Calculations on wurtzite Al0.75Sc0.25N co-doped with Ca (4.17% of cation sites) and Zr (4.17% of cation sites) (zero pressure, one Al32Sc12Zr2Ca2N48 SQS) with hybrid DFT (HSE06) (remark: not checked against measurements) yield a lattice constant a of 3.274 Å and a lattice constant c of 5.023 Å. With hybrid DFT (HSE06), we obtain for Pca2_1 Hf0.5Zr0.5O2:(Y,Sc) with 6.25% Y and 6.25% Sc on the cation sublattice and 3.12% charge-compensating V_O on the O sublattice (zero pressure, one Hf14Zr14Y2Sc2O62 SQS) (remark: the polar phase is strongly distorted) a mean static permittivity (at fixed strain) of 33.7, a static permittivity along the long axis a (at fixed strain) of 20.1, a static permittivity along b (at fixed strain) of 26.6 and a static permittivity along the polar axis c (at fixed strain) of 54.4.